Calculated properties

Within r²SCAN+rVV10, tBuOH adsorbed on bare cubic TaN(100), distorted (adsorbed without dissociation, 0.65/nm²) (remark: the thin slab distorts; the surface is metastable, as it has a lower form) is found to have a surface deformation energy of 0.10 eV, an adsorbate deformation energy of 0.11 eV, an interaction energy between the distorted adsorbate and distorted surface of -1.57 eV and a nonlocal vdW term of the adsorption energy of -0.44 eV. Within B2GP-PLYP-D3(BJ)//ωB97X-D3(BJ), the electron-induced cleavage of a free Pt(PF3)3 molecule into neutral Pt(PF3)2, the PF3⁺ fragment ion and 2 outgoing electrons (remark: not checked against measurements) is found to have a thermochemical threshold at 0 K of 12.67 eV. Hg substituting for Al at the Σ7 (321)[-111] symmetric tilt grain boundary in fcc Al (0 K tensile test normal to the grain boundary with no lateral cell relaxation, one Hg atom for every 0.30 nm² of boundary, 52-site bicrystal model measuring 4.9 Å in its narrowest direction with a boundary every 14 Å) was studied in DFT (PBEsol) (remark: not checked against measurements; a rearranged structure's, as its atoms slid first; usually a few % past an instability), where its ideal tensile strength (ITS, max. normal stress) equals 8.7 GPa. the gas-phase dissociative ionization e⁻ + MoEtCl4 → MoCl4 + C2H5⁺ + 2 e⁻ was studied in B2GP-PLYP-D3(BJ)//ωB97X-D3(BJ) (remark: not checked against measurements), where its thermochemical threshold at 0 K equals 9.16 eV. Hf on Al's site next to interstitial N in wurtzite AlN (P63mc) (charge -2, Cs symmetry, local vibrational mode: the 3rd highest of 3, mostly of atoms other than the defect's N) was studied in DFT (r2SCAN), where its fraction of the mode's kinetic energy on an N atom 2.31 Å from the defect N (larger fraction of 2 such atoms) equals 0.73, its kinetic energy fraction of the mode localized on an Al atom near the defect equals 0.12, its kinetic energy distribution (KED) fraction for the N atom in the defect equals 0.07 and its E_kin(atom)/E_kin(mode) for N at 2.31 Å from the defect N (smaller ratio of 2 such atoms) equals 0.03. Within LAK + defect scattering theory, a substitutional chlorine impurity at the ruthenium site in orthorhombic Ru2 Si1 (Pnma) (4c ruthenium site, first neighbor a silicon atom 2.44 Å away) (remark: not checked against measurements) is found to have an isotropic average of the dilute-limit defect resistivity per at.% of 67.8 μΩ cm per at.%. The reaction Al-O + H2S → Al-SH + H-O of one molecule with one Al-O bond in amorphous Al2O3 network (at a typical 1.82 Å bond making Al–O–Al angles of 118° and 132°, target Al bonded to 5 O, leaving O to 3 Al) was studied in rev-vdW-DF2 on r²SCAN+rVV10 geometries (remark: barely checked against measurements; a learned potential made the glass; other bonds change too; probably about 0.2 eV too low, to judge by coupled cluster on molecules; the search is unsure in glasses with a metal; the attacked bond doesn't fully break; includes a lasting rearrangement of the glass), where its TS energy (relative to the isolated molecule and bare glass) equals 4.46 eV. Within PBEsol on r²SCAN geometries, Cu solute in tetragonal moly disilicide (I4/mmm) (chemical-potential range limited by precipitation of the pure elements or by vacancies forming spontaneously, without other compounds as competing phases) (remark: not checked against measurements; may not be converged with the cell's size; this route is in doubt) is found to have an activation energy for interstitial diffusion at equilibrium under Mo-rich conditions, referenced to the most stable site of 5.74 eV and an activation energy for interstitial diffusion at equilibrium under Si-rich conditions, referenced to the most stable site of 4.96 eV. B_C–F_C in 4H-carborundum (P6_3mc) (4H polytype, charge +2, on the C site with 4 Si at 1.89 Å and the C site with 4 Si at 1.88 to 1.90 Å, atom: F with 3 Si at 1.82 to 2.30 Å, part of the defect) was studied in DFT (r2SCAN), where its ground-state partial charge on fluorine from Bader analysis equals -0.93 e. Within B3LYP-D4/C-PCM, the first transition state (TS1) along the pathway by which HBr breaks the Ga–N bond of Ga(OH)2(H2O)-NH2 (a cluster representing GaN) in water (3 further explicit waters, etchant at 1 mol/L, its parts already together, a path on which the metal first binds the new group; at this point: Ga-Br forms) is found to have an internuclear distance of the scissile Ga–N bond to the leaving group of 2.030 Å, an absolute value of the imaginary frequency of 54 cm^-1, a length of the forming Ga–Br bond of 3.043 Å and an angle between the incoming and leaving groups at the reaction center of 177 °. An O atom (bonded to 2 Ga and 2 Zn; to 2 Ga and 1 Zn without the defect; 3.88 Å from the defect) at interstitial H (charge -1; as H on metal; nearest metals Ga at 1.6 Å, Zn at 2.0 Å, Ga at 2.8 Å, In at 3.0 Å and Ga at 3.3 Å) in amorphous form of InGaZnO4 was studied in HSE06 on r²SCAN geometries (remark: such values missed their lab check; a learned potential made the glass; usually not the lowest form at this charge; includes a lasting rearrangement of the glass; the sign means little, as η is near 1), where its ¹⁷O quadrupole coupling C_Q (eQV_zz/h) equals 2.39 MHz. Within PBE0-D3(BJ)//ωB97X-D3(BJ), e + In(OH) → In+ + OH- + e (ion-pair production, gas phase) (remark: not checked against measurements) is found to have a thermochemical threshold at 0 K of 8.12 eV. Within PBEsol on HSE06 geometries, Ta_i in elemental silicon-I (charge q = +1, electron spin 1, symmetry ≈ C_3v) (remark: the ground state is unsure; sensitive to the k-mesh) is found to have a N↑ − N↓ summed over all Si atoms of 1.64 electrons and a N↑ − N↓ summed over all Ta atoms of 0.36 electrons. Within HSE06 on r²SCAN geometries, C_As at the As core of the perfect 60° dislocation in cubic gallium monoarsenide (F-43m) (Burgers vector 1/2⟨110⟩, line along ⟨110⟩, glide plane (111), core structure: glide set, with a 5/7 ring and a single period, one defect per 16.0 Å of line) (remark: not checked against measurements; includes the potential of a charged line, which depends on the cell) is found to have a charge transition level ε(+1/-1) at the dislocation core, relative to the bulk VBM of 0.63 eV. A C atom (bonded to 3 H and O; one of 3 alike) of gaseous trimethoxy(propyl)silane (Si(nPr)(OMe)3) (gas phase, single molecule) was studied in PBEsol ΔSCF on r²SCAN+rVV10 geometries, where its C 1s XPS binding energy on the vacuum scale with single-line experimental calibration equals 292.05 eV and its ΔE_B(C 1s) relative to C bound to 4 H in CH4(g) equals 1.21 eV. Within r²SCAN+rVV10, the removal of one surface atom as Ru(g) on bare RuAl(110) following fluorine adsorption, 1.0 × 10¹⁴ cm⁻² F added (in-plane supercell area: 1.00 nm2) (remark: not checked against measurements; an upper bound; r2SCAN+rVV10's magnetism here may be an artefact) is found to have a lowest removal energy found among the sites, with any ligands supplied by the surface of 6.73 eV.